{"compound": "anatase titanium dioxide", "space_group": "I4₁/amd", "system": "substitutional aluminum on the titanium site, charge +1, spin 1, about Cs symmetry, nucleus: O with 3 Ti at 1.91 to 2.02 Å, 2.71 Å from the atom with the most spin, mean of 2 alike", "method": "HSE06", "remark": "a lower, rearranged state exists", "smallest-magnitude principal value of the ¹⁷O hyperfine tensor [MHz]": -1.24, "¹⁷O principal hyperfine coupling constant (middle by magnitude) [MHz]": -2.27, "largest-magnitude principal value of the ¹⁷O hyperfine tensor [MHz]": -13.9, "core-polarization contribution to the ¹⁷O isotropic hyperfine coupling constant [MHz]": 3.82}
{"compound": "monoclinic hafnium oxide", "space_group": "P2₁/c", "system": "substitutional sulfur on the oxygen site, charge -1, spin 1/2, on the O site with 3 Hf at a mean 2.08 Å, about C1 symmetry, nucleus: O with 4 Hf at 2.13 to 2.27 Å, 2.14 Å from the atom with the most spin", "method": "HSE06", "smallest-magnitude principal value of the ¹⁷O hyperfine tensor [MHz]": 5.55, "¹⁷O principal hyperfine coupling constant (middle by magnitude) [MHz]": 7.97, "largest-magnitude principal value of the ¹⁷O hyperfine tensor [MHz]": -11.7, "core-polarization contribution to the ¹⁷O isotropic hyperfine coupling constant [MHz]": 2.85}
{"compound": "α-quartz silica", "system": "defect pair of a hydrogen interstitial and substitutional nitrogen on the oxygen site, charge -1, spin 1/2, about C1 symmetry, nucleus: O with 2 Si at 1.59 to 1.66 Å, 2.58 Å from the atom with the most spin", "method": "HSE06", "remark": "this charge is never the stable one", "smallest-magnitude principal value of the ¹⁷O hyperfine tensor [MHz]": -139, "¹⁷O principal hyperfine coupling constant (middle by magnitude) [MHz]": -140, "largest-magnitude principal value of the ¹⁷O hyperfine tensor [MHz]": -156, "core-polarization contribution to the ¹⁷O isotropic hyperfine coupling constant [MHz]": 1.52}
{"compound": "alpha-alumina", "space_group": "R3̄c", "system": "substitutional antimony on the aluminum site, charge +1, spin 1/2, about C3 symmetry, nucleus: O with 3 Al at 1.85 to 1.97 Å and 1 Sb at 2.04 Å, 2.04 Å from the atom with the most spin, mean of 3 alike", "method": "HSE06", "remark": "this charge is never the stable one", "smallest-magnitude principal value of the ¹⁷O hyperfine tensor [MHz]": -93.7, "¹⁷O principal hyperfine coupling constant (middle by magnitude) [MHz]": -93.8, "largest-magnitude principal value of the ¹⁷O hyperfine tensor [MHz]": -176, "core-polarization contribution to the ¹⁷O isotropic hyperfine coupling constant [MHz]": 21.2}
{"compound": "β-gallium oxide", "system": "substitutional chromium on the gallium site, charge +1, spin 1, on the Ga site with 6 O at a mean 2.00 Å, about Cs symmetry, nucleus: O with 2 Ga at 1.86 to 2.01 Å and 1 Cr at 1.88 Å, 1.88 Å from the atom with the most spin, mean of 2 alike", "method": "HSE06", "smallest-magnitude principal value of the ¹⁷O hyperfine tensor [MHz]": 1.28, "¹⁷O principal hyperfine coupling constant (middle by magnitude) [MHz]": -1.60, "largest-magnitude principal value of the ¹⁷O hyperfine tensor [MHz]": 6.84, "core-polarization contribution to the ¹⁷O isotropic hyperfine coupling constant [MHz]": -0.50}
{"compound": "IGZO", "space_group": "P2/m", "system": "substitutional cobalt on the gallium site, Ga and Zn ordered in rows, charge +1, spin 3/2, about Cs symmetry, nucleus: O with 1 Co at 1.86 Å, 2 Zn at 2.01 Å and 1 Ga at 2.16 Å, 1.86 Å from the atom with the most spin", "method": "HSE06", "remark": "the ground state is unsure", "smallest-magnitude principal value of the ¹⁷O hyperfine tensor [MHz]": -7.53, "¹⁷O principal hyperfine coupling constant (middle by magnitude) [MHz]": -19.9, "largest-magnitude principal value of the ¹⁷O hyperfine tensor [MHz]": -21.1, "core-polarization contribution to the ¹⁷O isotropic hyperfine coupling constant [MHz]": 6.18}